Simulation summary

crystal	space group	system	theory	result
tetragonal Ta2Ir2GaAs	I-42d, No. 122	-	HSE06 hybrid DFT	calculated VBM–CBM gap 1.43 eV
rhombohedral MgBe12C5N2	R-3m, No. 166	-	r2SCAN+rVV10	volumetric mass density 2.64 g/cm³; signed distance to the hull of all other phases (positive above) 8 meV/atom; atomization energy per atom 5.36 eV atom⁻¹
monoclinic YThSi2(001)	P2_1/m, No. 11	-	r2SCAN meta-GGA	workfunction 3.22 eV
tetragonal ZrSiN	P4/nmm, No. 129	-	r2SCAN meta-GGA	volumetric mass density 5.36 g/cm³; signed distance to the hull of all other phases (positive above) 351 meV/atom; atomization energy per atom 6.06 eV atom⁻¹; DOS at the Fermi level 0.29 per eV per atom
orthorhombic MnFe4Si3	Amm2, No. 38	-	r2SCAN meta-GGA	volume per atom 11.6 Å³ per atom
Sc2SnS4	P2/m	-	r2SCAN meta-GGA	volume per atom 23.1 Å³ per atom
hexagonal antiperovskite Ba3SbN(10-10)	-	-	r2SCAN+rVV10	IP 3.26 eV
orthorhombic InAlO3	Pna2_1, No. 33	-	r2SCAN meta-GGA	shear modulus μ 60 GPa; Young's modulus 156 GPa
Nb11N14	R3	-	r2SCAN meta-GGA	volume per atom 11.4 Å³ per atom
trigonal Ba3Nb2VO9	P-3m1, No. 164	-	r2SCAN meta-GGA	volumetric mass density 6.48 g/cm³; signed distance to the hull of all other phases (positive above) 12 meV/atom; atomization energy per atom 6.42 eV atom⁻¹
orthorhombic RbB4CN3	Cmcm, No. 63	-	HSE06 hybrid DFT	calculated Eg^dir 2.28 eV; calculated Eg^SOC 2.28 eV
tetragonal Mg2Rh	I4/mmm, No. 139	-	r2SCAN+rVV10	net spin moment 0.00 μB per atom
cubic magnesium orthotellurate	Ia-3, No. 206	-	HSE06 hybrid DFT	net spin moment 0.00 μB per atom
monoclinic Ga15RuN16	Cm, No. 8	-	r2SCAN meta-GGA	volume per atom 11.5 Å³ per atom
hexagonal Cd(SH)Br	P6_3mc, No. 186	-	r2SCAN+rVV10	formation energy per atom -0.64 eV atom⁻¹
rhombohedral Sc2CSe(10-14)	R-3m, No. 166	-	r2SCAN meta-GGA	r2SCAN E_ads(NH3, molecular) -0.98 eV
Ag7MnTiV7O8F32	P1	-	HSE06 hybrid DFT	calculated VBM–CBM gap 2.56 eV
Hg2Nb2O7	Ima2	(100) surface	r2SCAN meta-GGA	surface energy 0.97 J/m^2
Ta4GaSn2C2	P-6m2	-	r2SCAN meta-GGA	volumetric mass density 11.35 g/cm³; signed distance to the hull of all other phases (positive above) 113 meV/atom; atomization energy per atom 6.64 eV atom⁻¹; DOS at the Fermi level 0.39 per eV per atom
tetragonal Ba2ZnO2Te	P4/mbm, No. 127	-	r2SCAN meta-GGA	net spin moment 0.00 μB per atom
orthorhombic Sc3BO6	Pnma, No. 62	-	HSE06 hybrid DFT	volume per atom 10.8 Å³ per atom
tetragonal CuMg4O5	I4/mmm, No. 139	-	r2SCAN meta-GGA	elongation of the Wulff shape 1.11; particle flatness (Wulff model) 1; Wulff area fraction of the main facet family 69 %; mean surface energy of the equilibrium morphology 0.97 J/m^2; 5 nm particle formation energy -2.411 eV atom⁻¹; sphericity Ψ of the equilibrium particle shape 0.81
triclinic PbLa7GaAl7O24(1-10)	P1, No. 1	-	r2SCAN meta-GGA	surface energy 1.40 J/m^2
triclinic Na26InNb7O32	P1, No. 1	-	r2SCAN meta-GGA	volumetric mass density 3.85 g/cm³; signed distance to the hull of all other phases (positive above) 37 meV/atom; atomization energy per atom 4.79 eV atom⁻¹